Simulation summary

single Ru adatom on unpassivated W-terminated WC(0001), non-reacted adsorption configuration | r²SCAN+rVV10 (remark: this method missed its lab check) | atomic binding energy to the surface, referenced to the atom in vacuum (positive if bound) 5.97 eV
a-SiO2 in the dried state (surface concentration of free OH: 1.4/nm²) with Si sites that are strained and exposed, reaction [C4H9S]* + Hf(NMe2)4 → NMe2* + [C4H9S]Hf(NMe2)3 (Hf(NMe2)4 = tetrakis(dimethylamido)hafnium) at a full inhibitor layer of butanethiol (bound by BuSH → C4H9S* + H*; 0.7 per nm²), 1.45 nm² of surface per supercell | ωB97M-V//r²SCAN+rVV10 (remark: not checked against measurements; an unconfirmed saddle; one patch of a glass that a learned potential made; the slab has a lower form) | saddle-point energy relative to the isolated reactants -0.48 eV | E_a from the adsorbed state 1.79 eV
SiMe3Cl adsorbed on bare Si0.5Ge0.5(100), with buckled dimers (p(2×2)), coverage 0.82 per nm², reacted: split into SiC3H9 (on Ge) and Cl (on Si), 1 Si-Cl bond opened | ωB97M-V//r²SCAN+rVV10 (remark: the same calculation in r2SCAN+rVV10 missed its lab check; one random arrangement of the alloy; other products may be lower) | reaction energy for chemisorption from the gas, with reaction at the surface (negative = exothermic) -2.19 eV
bare Pt(111), ordered monolayer of the thiol C6H6S (R-SH → RS* + ½ H2, R = phenyl), 5 molecules per nm², 2 per cell | rev-vdW-DF2 | mean number of surface anchoring bonds 2.5 per molecule | average length of the bonds between the molecule's sulfur and surface platinum 2.45 angstrom
GaN (wurtzite), Sr content 8.33% and Ti content 8.33% of cation sites, 0 GPa, Ga40Sr4Ti4N48 quasirandom supercell, single configuration, one polar domain | LDA (remark: not checked against measurements) | stiffness tensor element c11 294 GPa | stiffness tensor element c12 134 GPa | stiffness tensor element c13 109 GPa | stiffness tensor element c33 310 GPa | stiffness tensor element c44 76 GPa
reaction Ru(dmbd)* → Ru(CH3C(CH2)C(CH2)CH2)* + H* on Al-terminated RuAl(100), dmbd: 2,3-dimethylbutadiene | RPBE//rev-vdW-DF2 (remark: the barrier may be too low, as DFT didn't follow the whole path) | intrinsic activation energy of the surface step, from the adsorbed reactant 0.97 eV
gas-phase electron-impact dissociative ionization e + HfCl3(NH2) → HfCl2(NH2)⁺ + Cl + 2e | PBE0-D3(BJ)//ωB97X-D3(BJ) (remark: not checked against measurements) | E_th (thermochemical, 0 K) 12.30 eV
shorted capacitor of (0001)-oriented wurtzite-type AlN with (001)-oriented, SrO-terminated SrMoO3 electrodes, 8 cation planes thick, cubic perovskite SrMoO3 strained to fit the film, single domain, at the interface that the polarization points away from | r²SCAN+rVV10 (remark: not checked against measurements; an electrode reconstructed; an interface reacted) | d(outermost film cations–first electrode plane) 2.74 angstrom | buckling of the interfacial electrode plane 3.00 angstrom | Bader charge summed over the near half of the electrode, per interface area 3.04 e/nm² | average net Bader charge of the outermost N in the film -2.18 e | furthest extent of the film's nitrogen beyond its last cation layer towards the electrode 3.23 angstrom
InMo6S8 (space group R-3), r2SCAN lattice parameters and atomic positions | GGA-PBEsol | average Fermi velocity 2.32 ×10⁵ m/s
phosphorus at the Σ3 (111) coherent twin boundary with a [1-10] tilt axis in fcc copper, substitutional solute on the Cu site, 1.51 atoms nm⁻² | PBEsol + Landauer transport (remark: the same calculation in r2SCAN missed its lab check on pure metals' clean boundaries; the solute hardly binds there; the solute's site lies off the boundary plane; may not be converged) | solute-induced increase in specific grain boundary resistance 0.124 fΩ m² | area-normalized resistance 0.151 fΩ m² | electron reflection coefficient R (mean) 14.4 % | area-normalised Landauer conductance, G/A 0.9537 ×10¹⁵ S/m²
CHCCHCHCCH on the (10-11) surface of ruthenium | optB88-vdW//rev-vdW-DF2 (remark: the same calculation in rev-vdW-DF2 missed its lab check) | adsorption energy, with more negative values meaning stronger binding -6.36 eV | formation energy ΔE_f with respect to gaseous CH4 and H2 4.88 eV
perovskite GdScO3, (001) film at -3% biaxial strain, space group P21/m, pseudocubic axes a ≤ b | PBEsol on r²SCAN+rVV10 geometries (remark: not checked against measurements) | mean Born dynamical charge of oxygen in the a direction -2.75 e | ⟨Z*_bb⟩ of O -2.51 e | average dynamical effective charge of oxygen in the c direction -2.68 e
the gas-phase dissociative electron attachment e⁻ + C5Me5H → C9H13 (SMILES CC1=C(C)C(C)=C(C)[CH]1) + CH3⁻, parent molecule: pentamethylcyclopentadiene | B2GP-PLYP-D3(BJ)//ωB97X-D3(BJ) (remark: not checked against measurements) | E_th (thermochemical, 0 K) 2.87 eV
amorphous TiO2 with 4.1 OH per nm², reaction O-[C4H12NSi]* + HfCl4 → O-HfCl3* + [C4H12NSi]Cl* at a full inhibitor layer of bis(dimethylamino)dimethylsilane (bound by SiMe2(NMe2)2 + H* → SiC4H12N* + C2H7N; 2.0 per nm²), less one molecule per cell,, 1.46 nm² cell, gas at 10 Pa | transition-state theory on HSE06-D3(BJ)//r²SCAN+rVV10 (remark: not checked against measurements; a higher saddle may lie on the way; one patch of a glass that a learned potential made; with estimated vibrations) | log10 of the first-order rate constant for reaction of the adsorbed species, in s⁻¹, at 250 °C -3.3
sinoite (Si2ON2), Ag_Si defect | HSE | maximum stable charge state, q_max 1 e | lowest stable charge state q -3 e
MgO (space group Fm-3m), interstitial N | DD-RSH-CAM (remark: a lower state may be missing; this method missed its lab check on levels) | ZPL (e⁻ capture at q = +1) 4.73 eV | lattice relaxation energy for electron capture by the +1 charge state 1.62 eV | average vibrational quantum for electron capture by a centre of charge +1 144 meV | HR factor S, lower limit (e⁻ capture, charge state +1) 11.2 | classical barrier for nonradiative electron capture in the +1 charge state 1.50 eV | E_em (radiative e⁻ capture, initial charge +1) 3.12 eV